Computed values

1. trigonal ordered Mg0.8Cd0.2S in P3m1, trigonal, mobile electrons: r2SCAN + spin-orbit coupling thermopower at 900 K for a doping level of 1e+18 cm⁻³ -452 μV K⁻¹, thermopower at 900 K for a doping level of 1e+19 cm⁻³ -255 μV K⁻¹, thermopower at 900 K for a doping level of 1e+20 cm⁻³ -74 μV K⁻¹
2. trigonal AuAsTeO6 in P-31c, trigonal, mobile electrons: r2SCAN + spin-orbit coupling (remark: The undoped crystal's own electrons and holes change the coefficient by 10 μV/K or more up to 10²⁰ per cm³ at 300 K, up to 10²⁰ at 600 K and up to 10²⁰ at 900 K, and the second set's often at heavier doping and lower temperature too. Those values, of which some even have their sign reversed, hang on the overlap, and on giving electrons and holes the same relaxation time. r2SCAN can close a real gap) thermopower at 900 K for a doping level of 1e+18 cm⁻³ -3 μV K⁻¹, thermopower at 900 K for a doping level of 1e+19 cm⁻³ -3 μV K⁻¹, thermopower at 900 K for a doping level of 1e+20 cm⁻³ -9 μV K⁻¹
3. orthorhombic palladium dioxide in Pnnm, orthorhombic, p-type transport: HSE06 + spin-orbit coupling thermopower at 900 K for a doping level of 1e+18 cm⁻³ 824 μV K⁻¹, thermopower at 900 K for a doping level of 1e+19 cm⁻³ 678 μV K⁻¹, thermopower at 900 K for a doping level of 1e+20 cm⁻³ 481 μV K⁻¹, thermopower at 900 K for a doping level of 1e+21 cm⁻³ 293 μV K⁻¹
4. monoclinic Sn5Se7 in C2/m, monoclinic, mobile electrons: HSE06 + spin-orbit coupling thermopower at 900 K for a doping level of 1e+18 cm⁻³ 8 μV K⁻¹, thermopower at 900 K for a doping level of 1e+19 cm⁻³ 7 μV K⁻¹, thermopower at 900 K for a doping level of 1e+20 cm⁻³ 2 μV K⁻¹
5. orthorhombic Sr3Rh8B6 in Fmmm, orthorhombic, mobile electrons: r2SCAN + spin-orbit coupling (remark: The undoped crystal's own electrons and holes change the coefficient by 10 μV/K or more up to 10²¹ per cm³ at 300 K, up to 10²¹ at 600 K and up to 10²¹ at 900 K, and the second set's often at heavier doping and lower temperature too. Those values, of which some even have their sign reversed, hang on the overlap, and on giving electrons and holes the same relaxation time. r2SCAN can close a real gap) thermopower at 900 K for a doping level of 1e+18 cm⁻³ 3 μV K⁻¹, thermopower at 900 K for a doping level of 1e+19 cm⁻³ 3 μV K⁻¹
6. Cs3CdH5 in I4/mcm, electrons: HSE06 + spin-orbit coupling thermopower at 900 K for a doping level of 1e+18 cm⁻³ -706 μV K⁻¹, thermopower at 900 K for a doping level of 1e+19 cm⁻³ -508 μV K⁻¹, thermopower at 900 K for a doping level of 1e+20 cm⁻³ -312 μV K⁻¹, thermopower at 900 K for a doping level of 1e+21 cm⁻³ -132 μV K⁻¹
7. AuTe2Cl in Cmcm, holes: r2SCAN + spin-orbit coupling (remark: The undoped crystal's own electrons and holes change the coefficient by 10 μV/K or more up to 10²⁰ per cm³ at 300 K, up to 10²⁰ at 600 K and up to 10²⁰ at 900 K, and the second set's often at heavier doping and lower temperature too. Those values, of which some even have their sign reversed, hang on the overlap, and on giving electrons and holes the same relaxation time. r2SCAN can close a real gap. HSE06 gives these bands no gap) thermopower at 900 K for a doping level of 1e+19 cm⁻³ -8 μV K⁻¹
8. monoclinic Ba8PtSi2O14 in C2/m, monoclinic, p-type transport: HSE06 + spin-orbit coupling (remark: The holes are so heavy that they may hop rather than move in bands, which the calculation assumes) thermopower at 900 K for a doping level of 1e+21 cm⁻³ 148 μV K⁻¹